Calculated properties

When a Rh atom occupying a Ti lattice site in TiO₂-II [Pbcn] (1 in 8) is calculated with MS-B86bl (remark: doubtful: it includes the strain energy of another functional's geometry), the substitution energy is 7.51 eV. We ran HSE06 on an Au atom occupying a Ge lattice site in phenacite-type Ge₃N₄ (1 in 18) and found that its substitution energy is 7.75 eV. When an As atom occupying a Co lattice site in B2 CoGa (1 in 16) is calculated with PBEsol, the substitution energy is 2.98 eV. We ran HSE06 on Fe substituting for Mn in Mn2Ni5Si [Pbam] (1 in 8) (remark: doubtful: it includes the strain energy of another functional's geometry) and found that its substitution energy is 0.21 eV. We ran AM05 on a Ti atom occupying a Ta lattice site in TaNb₂AlB₈ [P6/mmm] (1 in 4) (remark: doubtful: it includes the strain energy of another functional's geometry) and found that its substitution energy is -1.42 eV. When a Bi atom occupying a Ga lattice site (site 1 of 3) in FeGa [R3̄m] (1 in 13) is calculated with r2SCAN, the substitution energy is 3.19 eV. When an As atom occupying a Ge lattice site (next to 3 Si and 1 Sn) in SnSi₅Ge₆ [P2] (1 in 12) is calculated with HSE06 (remark: doubtful: it includes the strain energy of another functional's geometry), the substitution energy is 0.63 eV. We ran AM05 on a Sb atom occupying a Hg lattice site (site 4 of 4) in Hg₇STe₆ [I4̄m2] (1 in 14) (remark: doubtful: it includes the strain energy of another functional's geometry) and found that its substitution energy is 1.44 eV. We ran LDA on an As atom occupying a Ga lattice site in Ta₂GaC MAX phase [P6₃/mmc] (1 in 8) (remark: doubtful: it includes the strain energy of another functional's geometry) and found that its substitution energy is 0.34 eV. When a Sb atom occupying a Si lattice site (site 3 of 5) in Ge₃Si₅ [P2/m] (1 in 20) is calculated with r2SCAN, the substitution energy is 1.01 eV. When a Bi atom occupying an As lattice site (6-fold site) in La₂PtAs₂ [P6₃/mmc] (1 in 12) is calculated with HSE06, the substitution energy is 1.20 eV. We ran PET-OMAD-S (machine-learned potential) on a Pb atom occupying a Ga lattice site (next to 3 As and 1 Sb) in InGa₄As₃Sb₂ [R3m] (1 in 12) and found that its substitution energy is 1.03 eV.